Computed values

Calculations on Al3P2As in Imm2 with PBE+D3(BJ) yield a volume of 21.3 Å³/atom.

With r²SCAN+rVV10, we obtain for ordered Ga1.5Al0.5O3 in R3, No. 146 a volume of 9.3 Å³/atom.